First-principles data

[Boltzmann equation in PET-MAD, on a structure that the potential relaxed and DFT didn't] BeGaAlSe₄ [I4̄], temperature: 300: MLIP-BTE fraction of phonon thermal conductivity arising from intermode tunneling at room temperature = 0.31 %, four-phonon scattering fraction for heat-carrying phonons at room temperature (BTE, MLIP) = 4.5 %, phonon mean free path at 50% cumulative lattice thermal conductivity at room temperature (BTE, machine-learning potential) = 128.5 nm, lattice thermal conductivity κa at room temperature (Boltzmann transport, ML potential) = 13.77 W/m·K, MLIP-based phonon thermal conductivity in the b direction at room temperature from Boltzmann transport theory = 13.77 W/m·K, κph ∥ c (300 K, BTE, ML potential) = 14.54 W/m·K
[DFT-r2SCAN] Zr₄BeB₃N₂ [R3m]: electrical resistivity due to phonon scattering at room temperature in the direction of highest conductivity, calculated with r²SCAN = 16.14 uOhm cm, ρ_max/ρ_min over crystal directions in r2SCAN = 1.73, electron-phonon resistivity at 77 K in the Ziman approximation = 1.49 uOhm cm, phonon-limited temperature coefficient of resistivity α (r2SCAN, 300 K) = 0.470 % per K, Drude relaxation time at room temperature (r2SCAN) = 9.2 fs, r2SCAN plasma frequency = 4.88 eV
[DFT-r2SCAN] LaPrFeN₂ [Pnma], (110) face: surface energy = 1.19 J/m^2
[HSE06+D3] Mg₃BiSb [R3m]: calculated smallest direct gap = 0.99 eV, volumetric mass density = 4.96 g cm⁻³, ΔE vs. competing phases = 53 meV/atom
[rev-vdW-DF2] CuSiTe₃ [P3̄1m]: formation energy = 0.04 eV per atom
[r2SCAN+rVV10] Sr₂Mg₂CrH₈ [R3̄m]: net magnetic moment μ = 0.00 μB per atom
[Boltzmann equation in r2SCAN, with Be's mass set to 65.4] ZnBeS₂ [P4̄m2], temperature: 300, grain: 20, mass of: Be, mass: 65.4: relative coherence contribution to the lattice thermal conductivity at room temperature (BTE, r2SCAN, one element's mass changed) = 0.31 %, 4-phonon to total scattering rate ratio τ_4ph⁻¹/τ_tot⁻¹ for heat-carrying modes with one element's mass rescaled (phonon BTE, r2SCAN, 300 K) = 7.3 %, mean free path above which phonons carry half of the heat at room temperature (Boltzmann transport equation, r²SCAN, altered mass for one element) = 264.9 nm, BTE-calculated LTC along the a axis at room temperature using r2SCAN with one element assigned a different mass = 26.80 W/m·K, r2SCAN lattice thermal conductivity κ_lat in the b direction at room temperature from the Boltzmann transport equation with one element's mass altered = 26.80 W/m·K, κph ∥ c (300 K, phonon BTE, DFT-r2SCAN, modified mass for one element) = 23.11 W/m·K
[DFT-r2SCAN] NaCa3Gd4Ti3Ta4NbO28 [P2/m]: ΔE vs. competing phases = 17 meV/atom
[r2SCAN+rVV10] Ga₂Ti₂TaNbO₁₂ [Cmm2], (010) face: valence band maximum below the vacuum level = 7.72 eV
[DFT-r2SCAN] TbNiSi₂ [Cmcm]: phonon-limited resistivity along the most conductive direction at room temperature = 15.07 uOhm cm, resistivity anisotropy ρ_max/ρ_min = 1.98, phonon-limited resistivity at 77 K from the Ziman formula (r2SCAN) = 2.38 uOhm cm, phonon-limited temperature coefficient of resistivity α (r2SCAN, 300 K) = 0.385 % per K, Drude relaxation time at room temperature (r2SCAN) = 11.4 fs, r2SCAN plasma frequency = 4.80 eV
[r2SCAN+D4] C₁₂H₁₃BNF [P1]: calculated Eg = 1.60 eV
[SCAN] Zr3Nb3O3N7 [Cm]: volumetric mass density = 5.37 g cm⁻³
[r2SCAN+rVV10] Ga₃AsSe₃ [R3m], temperature: 300: maximum directional lattice thermal conductivity at room temperature from the Boltzmann transport equation with r2SCAN = 10.66 W/m·K, mean κ_lat at room temperature with no phonon–isotope scattering (r2SCAN phonon BTE) = 10.24 W/m·K, Γ_4ph/Γ_total of heat-carrying phonons at room temperature (r2SCAN, BTE) = 6.2 %, phonon mean-free-path at a normalised accumulated thermal conductivity of 0.5 at room temperature (Peierls–Boltzmann equation, r²SCAN) = 75.6 nm, a-axis lattice thermal conductivity at room temperature (r2SCAN, phonon BTE) = 9.56 W/m·K, κ_lat,b (300 K, BTE, r2SCAN) = 9.56 W/m·K
[HSE06, on the structure from r2SCAN+U, of the electrons alone, at long wavelengths] Cu₅O₂(PO₄)₂ [P1̄]: refractive index anisotropy (Δn) = 0.182, index of refraction (n) = 1.874
[r2SCAN+rVV10] Ga₃AsS₃ [Pmn2₁], (120) face: surface energy = 0.64 J/m^2
[DFT-r2SCAN] MgZn2As2 [P-3m1]: formation energy = -0.43 eV per atom